Calculated properties

Calculations on a surface Cu atom (bonded to 8 Cu, and to C and W of the adsorbate; 0.1 Å above the adsorbate-free surface's top heavy atom; one of 4 alike) beside reacted W(CO)6 (split into C5O5W (on Cu) and CO (on Cu)) on bare Cu(100) slab (surface concentration Γ = 0.99 nm⁻²) with r²SCAN on r²SCAN+rVV10 geometries (remark: other products may be lower) yield a ground-state q$_{Bader}$(Cu) of 0.04 e and a final-state partial charge on Cu from Bader analysis, including the charge of the core hole of 0.53 e.
Calculations on the reaction Ir(EtCp)(chd)* → Ir(cyclo[C(CHCH3)CHCHCHCH])(chd)* + H* on Ir(211) precovered with 1.6 (EtCp) per nm² (1.82 nm² cell, chd: 1,3-cyclohexadiene) with RPBE//rev-vdW-DF2 (remark: it binds differently on the clean surface; the clean surface's value is doubtful) yield a transition-state energy relative to that on the clean surface, both referenced to the gas phase of 4.02 eV.
With RPBE at r²SCAN's lattice, we obtain for the complex formed by a Be-for-Al substitution and an As monovacancy in zincblende AlAs (charge 0, C3v symmetry, local vibrational mode: the 2nd highest of 2, in a phonon gap) (remark: its lab check passed, but had no case like this) a harmonic vibrational frequency (64-site supercell, single k-point) of 273 1/cm.
With HSE06 ΔSCF on r²SCAN+rVV10 geometries, we obtain for a Hf atom (bonded to 10 C and 2 Cl, and to O of the surface) of intact adsorbed HfCp2Cl2 on hydroxylated monoclinic HfO$_{2}$(-111) surface (2.3 terminal OH/nm², 2.3 bridging OH/nm²) (surface concentration Γ = 0.76 nm⁻²) (remark: its lab check passed, but had no case like this; its calibration, in a metal, may not carry over; less sure for a transition metal in a compound) a BE(Hf 4f7/2) relative to E$_{vac}$ of the surface prior to adsorption (single-line experimental calibration) of 21.56 eV.